First-principles data

vanadium selenide VSe2, sheet, uniaxial strain of -0.5% parallel to the shortest primitive vector | DFT (PBEsol) (remark: not the ground state) | total energy per atom referenced to zero strain: 0.256 meV per atom | uniaxial membrane stress (negative in compression): -0.409 N/m
ordered Ba0.5Ca0.5SnO3 in P4/mmm, No. 123, -2.4% (001) biaxial strain, out-of-plane dimension fixed | rigid-ion Morse (force field) | total energy per atom referenced to zero strain: 20.04 meV per atom | half-trace of the in-plane stress tensor (compression negative): -10.64 GPa
Zr2N2O in P2_1/m, No. 11, biaxial ε_∥ = +1.5%, (001) plane | PET-MAD-S 1.6 (machine-learned potential) | total energy per atom referenced to zero strain: 7.274 meV per atom | half-trace of the in-plane stress tensor (compression negative): 5.973 GPa
yttrium scandium indium nitride YSc2InN4 in I-4m2, No. 119, biaxial ε_∥ = +0.75%, (001) plane | r2SCAN+D3(BJ) | total energy per atom referenced to zero strain: 1.627 meV per atom | half-trace of the in-plane stress tensor (compression negative): 2.753 GPa